Formula	Case	Functional	Remark	Isotropic ²⁷Al hyperfine coupling a [MHz]	Axial ²⁷Al hyperfine coupling b (A∥ = a + 2b) [MHz]
AlN (aluminum nitride)	Co_Al defect, charge -1, spin 3/2, about C3v symmetry, nucleus: Al with 4 N at 1.86 to 1.90 Å, 3.07 Å from the atom with the most spin, mean of 3 alike	r2SCAN on HSE06 geometries	the isotropic part lacks core polarization	0.84	0.62